At the r²SCAN+rVV10 level, Se incorporated on the Pt sublattice (SePt) in rhombohedral PtTe in #166 (1 out of 14) (remark: doubtful) shows a substitutional energy of 1.24 eV. According to HSE06 hybrid DFT, Bi incorporated on the Si sublattice (BiSi) in tetragonal WSi in #129 (1 out of 16) has a substitutional energy of 4.16 eV. At the HSE06+D3(BJ) level, Sn incorporated on the In sublattice (SnIn) (site 1 of 4) in rhombohedral ordered InSe0.75S0.25 in #160 (1 out of 16) (remark: doubtful: it includes the strain energy of another functional's geometry) shows a substitutional energy of 1.55 eV. According to r2SCAN meta-GGA, vanadium incorporated on the W sublattice in orthorhombic Ba2WO5 in #62 (1 out of 4) (remark: doubtful) has a substitutional energy of 1.93 eV.